H3PO4-promoted Si–N hydrolysis of the silicon nitride model cluster Si(OH)3-NHSiF3 in water, associative attack at 1 molar etchant, with 3 more water molecules included explicitly by ωB97M-V/SMD//B3LYP-D4 (remark: this method missed its lab check; in ωB97M-V/SMD it lies below a neighboring minimum, so is no barrier from that side) => ΔG(separated reactants → TS2) at 25 °C (H transfer) 52.0 kJ/mol, ΔG‡ for Si-N bond cleavage via TS3 measured from the separated reactants at 25 °C 44.1 kJ/mol
NH2/NH-terminated β-Si3N4(0001) (6.0 NH2 nm⁻², 6.0 NH nm⁻²), band of the C-H stretch of CH bonded to two C and Ru (5 modes per cell) at the reacting site after the step N-H* + RuCp2 → N-Ru(C5H5)* + CpH, 1.5 nm² supercell by DFT (PBEsol) (remark: not checked against measurements; the product may have lower forms; rough, from few k-points) => in-plane infrared intensity Ix + Iy per cell 23 km/mol
ABC-type thermal ALD of Ru on Ru(10-11) with CpRu(CO)2Et (A), O3 (B) and H2 (C), doses: 10 Pa for 2 s then 100 Pa for 10 s then 100 Pa for 10 s, with 5 s purges by a mean-field microkinetic model on optB88-vdW//rev-vdW-DF2 (worse than guessing on published processes) (remark: this model missed its lab check; the model has no sink for the precursor's carbon, so any that stays limits growth; saturation is unsure, as dense layers rebuild the surface; no growth of Ru; that may be false, as this functional puts deposition too far uphill) => net number of Ru atoms deposited per unit area per cycle at 100 °C 0.00 atoms/nm²
α-PbO2-type TiO2 with 4 V for Ti and 1 Ti vacancy in 16 formula units, lowest arrangement found, stress-free by DFT-LDA (remark: the same calculation in r2SCAN+rVV10 missed its lab check; these methods wrongly put other TiO2 phases below rutile; the α-PbO2-type cell's phonons weren't tested) => total energy referenced to the rutile polymorph -25.0 meV per formula unit